[GGA-PBEsol] barium germanate (P63mc, no. 186): volume per atom = 14.1 Å³/atom
[MACE-MPA-0+D3(BJ) (machine-learned potential)] GeSi5N8 (Pm, no. 6), biaxial ε∥ = -1.2%, (001) plane: volume per atom = 10.6 Å³/atom